With PBE0-D3(BJ)//ωB97X-D3(BJ), we obtain for dissociative electron ionization of gaseous (CuBr)2 to CuBr⁺, neutral CuBr and 2 electrons (remark: not checked against measurements) a thermodynamic threshold (T = 0 K) of 11.76 eV.
With ωB97M-V//ωB97X-D3(BJ), we obtain for dissociative ionization of gaseous PbI3 into PbI2 + I⁺ + 2 e⁻ by electron impact (remark: not checked against measurements) a thermodynamic threshold (T = 0 K) of 10.83 eV.
Calculations on the gas-phase dissociative ionization e⁻ + AlCl2 → AlCl + Cl⁺ + 2 e⁻ with ωB97M-V//ωB97X-D3(BJ) (remark: not checked against measurements) yield a thermodynamic threshold (T = 0 K) of 15.83 eV.
Calculations on the gas-phase dissociative electron attachment e⁻ + chd → C6H7 (SMILES [CH]1C=CC=CC1) + H⁻ (parent molecule: 1,3-cyclohexadiene) with PBE0-D3(BJ)//ωB97X-D3(BJ) (remark: not checked against measurements) yield a thermodynamic threshold (T = 0 K) of 2.38 eV.
With r2SCAN-D4//ωB97X-D3(BJ), we obtain for the gas-phase ionizing electron–SiH2(NiPr2) collision yielding SiH2 + NiPr2⁺ + 2e (fragment ion rearranged) (remark: not checked against measurements) a thermodynamic threshold (T = 0 K) of 8.28 eV.
With B2GP-PLYP-D3(BJ)//ωB97X-D3(BJ), we obtain for dissociative ionization of gaseous WCl2(OH) by electron impact to give WCl2 + OH⁺ + 2 e⁻ (remark: not checked against measurements; a ground state's spin is unsure) a thermodynamic threshold (T = 0 K) of 17.84 eV.
With PBE0-D3(BJ)//ωB97X-D3(BJ), we obtain for the gas-phase dissociative electron attachment e⁻ + BMe2(OH2) → BMe(OH2) + CH3⁻ (remark: not checked against measurements; a ligand is only loosely held, with no true bond) a thermodynamic threshold (T = 0 K) of 3.52 eV.
Calculations on the gas-phase dissociative electron attachment e⁻ + WO2H(OiPr) → W(O)H(OiPr)⁻ + O with PBE0-D3(BJ)//ωB97X-D3(BJ) (remark: not checked against measurements) yield a thermodynamic threshold (T = 0 K) of 6.33 eV.
With CCSD(T)//ωB97X-D3(BJ), we obtain for the gas-phase ion-pair formation e⁻ + AlHMe → AlMe⁺ + H⁻ + e⁻ (remark: not checked against measurements) a thermodynamic threshold (T = 0 K) of 9.06 eV.
With B2GP-PLYP-D3(BJ)//ωB97X-D3(BJ), we obtain for dissociative ionization of gaseous AlF(OH)2 into Al(OH)2 + F⁺ + 2 e⁻ by electron impact (remark: not checked against measurements) a thermodynamic threshold (T = 0 K) of 24.08 eV.
Calculations on the gas-phase dissociative ionization e⁻ + Mo(NtBu)2(OH)2 → Mo(NtBu)2(OH)⁺ + OH + 2 e⁻ with r2SCAN-D4//ωB97X-D3(BJ) (remark: not checked against measurements) yield a thermodynamic threshold (T = 0 K) of 11.28 eV.
With B2GP-PLYP-D3(BJ)//ωB97X-D3(BJ), we obtain for the reaction InH3(C2H4)(g) + e⁻ → InH3⁻(g) + C2H4(g) (remark: not checked against measurements) a thermodynamic threshold (T = 0 K) of -0.12 eV.